formula  space group  functional  remark  result
PbFCl-type NdSF  -  r²SCAN+SOC  -  intrinsic a-axis conductivity normalised by the relaxation time τ at 900 K 0.00045 ×10¹⁸ per Ω m s; undoped electrical conductivity over relaxation time along the c axis at 900 K 0.00014 ×10¹⁸ per Ω m s
tetragonal La2BiN  P4/nmm  r²SCAN+SOC  The undoped crystal's own electrons and holes change the coefficient by 10 μV/K or more up to 10²⁰ per cm³ at 300 K, up to 10²⁰ at 600 K and up to 10²¹ at 900 K, and the second set's often at heavier doping and lower temperature too. Those values, of which some even have their sign reversed, hang on the overlap, and on giving electrons and holes the same relaxation time. r2SCAN can close a real gap. HSE06 gives these bands no gap  intrinsic a-axis conductivity normalised by the relaxation time τ at 300 K 16 ×10¹⁸ per Ω m s; intrinsic a-axis conductivity normalised by the relaxation time τ at 600 K 19 ×10¹⁸ per Ω m s; intrinsic a-axis conductivity normalised by the relaxation time τ at 900 K 24 ×10¹⁸ per Ω m s; undoped electrical conductivity over relaxation time along the c axis at 300 K 9.6 ×10¹⁸ per Ω m s; undoped electrical conductivity over relaxation time along the c axis at 600 K 12 ×10¹⁸ per Ω m s; undoped electrical conductivity over relaxation time along the c axis at 900 K 15 ×10¹⁸ per Ω m s
Li7Sn2  Cmmm  r²SCAN+SOC  The undoped crystal's own electrons and holes change the coefficient by 10 μV/K or more up to 10²⁰ per cm³ at 300 K, up to 10²¹ at 600 K and up to 10²¹ at 900 K, and the second set's often at heavier doping and lower temperature too. Those values, of which some even have their sign reversed, hang on the overlap, and on giving electrons and holes the same relaxation time. r2SCAN can close a real gap. HSE06 gives these bands no gap  undoped electrical conductivity over relaxation time along the c axis at 300 K 240 ×10¹⁸ per Ω m s; undoped electrical conductivity over relaxation time along the c axis at 600 K 240 ×10¹⁸ per Ω m s; undoped electrical conductivity over relaxation time along the c axis at 900 K 240 ×10¹⁸ per Ω m s
monoclinic InSiTe3  C2/m  r²SCAN+SOC  The undoped crystal's own electrons and holes change the coefficient by 10 μV/K or more up to 10¹⁸ per cm³ at 600 K and up to 10¹⁹ at 900 K, and the second set's often at heavier doping and lower temperature too. Those values, of which some even have their sign reversed, hang on the gap, and on giving electrons and holes the same relaxation time. r2SCAN usually makes a gap too narrow. HSE06 gives these bands a gap of 0.91 eV  intrinsic σ/τ at 600 K 0.012 ×10¹⁸ per Ω m s; intrinsic σ/τ at 900 K 0.19 ×10¹⁸ per Ω m s
SrPtO3  Cmcm  r²SCAN+SOC  The undoped crystal's own electrons and holes change the coefficient by 10 μV/K or more up to 10¹⁸ per cm³ at 900 K, and the second set's often at heavier doping and lower temperature too. Those values hang on the gap, and on giving electrons and holes the same relaxation time. r2SCAN usually makes a gap too narrow. HSE06 gives these bands a gap of 2.86 eV  intrinsic σ/τ at 900 K 0.0041 ×10¹⁸ per Ω m s
MgAuO2  Cmmm  HSE06+SOC  -  intrinsic σ/τ at 300 K 0.0045 ×10¹⁸ per Ω m s; intrinsic σ/τ at 600 K 0.41 ×10¹⁸ per Ω m s; intrinsic σ/τ at 900 K 2.1 ×10¹⁸ per Ω m s
InGa2Sb3  Cc  r²SCAN+SOC  The undoped crystal's own electrons and holes change the coefficient by 10 μV/K or more up to 10¹⁸ per cm³ at 300 K, up to 10¹⁹ at 600 K and up to 10¹⁹ at 900 K, and the second set's often at heavier doping and lower temperature too. Those values, of which some even have their sign reversed, hang on the gap, and on giving electrons and holes the same relaxation time. r2SCAN usually makes a gap too narrow. HSE06 gives these bands a gap of 0.40 eV  σ3/τ (undoped, 300 K) 0.081 ×10¹⁸ per Ω m s; σ3/τ (undoped, 600 K) 0.45 ×10¹⁸ per Ω m s; σ3/τ (undoped, 900 K) 1.1 ×10¹⁸ per Ω m s
cubic thallium chloroplatinate  Fm-3m  r²SCAN+SOC  -  intrinsic σ/τ at 900 K 0.00086 ×10¹⁸ per Ω m s